Simulation summary

[r²SCAN] Ca₂Pd₂Ag [No. 71]: magnetic moment = 0.0 μ_B/atom
[GGA-PBEsol] V₄GaC₃ [No. 194]: magnetic moment = 0.0 μ_B/atom
[r2SCAN+rVV10] Rb₂NaSbSe₄ [No. 121]: magnetic moment = 0.0 μ_B/atom
[r²SCAN] β-Na₂U₂O₇: magnetic moment = 0.0 μ_B/atom